First-principles data

the gas-phase ligand exchange AlH(CH3)2 + Si(CH3)3(N(CH3)2) → AlH(N(CH3)2)(CH3) + Si(CH3)4 was studied in ωB97X-D3(BJ), where its length of the reacting Al–C bond in the first reactant equals 1.95 Å, its BO_Mayer(Al–C) of the reacting bond in reactant 1 equals 1.06, its Hirshfeld atomic charge on aluminum in reactant 1 equals 0.55 e, its Si–N bond length (reacting bond, second reactant) equals 1.74 Å, its Mayer bond order of the second reactant's reacting silicon–nitrogen bond equals 1.07 and its Hirshfeld charge of the silicon atom in the second reactant equals 0.41 e.

Within ωB97X-D3(BJ), the gas-phase TS connecting AlH(CH3)2 + CH3C(O)OH with AlH(CH3C(O)O)(CH3) + CH4 by protolysis (singlet path) is found to have an interatomic distance R(Al-C) of the cleaving bond of 2.10 Å, a breaking-bond Al-C MBO of 0.68, an interatomic distance R(H-O) of the cleaving bond of 1.19 Å, a breaking-bond H-O MBO of 0.52, a bond-forming Al···O distance of 1.88 Å and a Mayer bond order of the incipient Al···O bond of 0.64.